DFT results

In$_{2}$GaAlP$_{4}$ (space group P$\bar{4}$m2, tetragonal), +1% biaxial strain in the (001) plane | r²SCAN | strain normal to the (001) plane: -1.009 %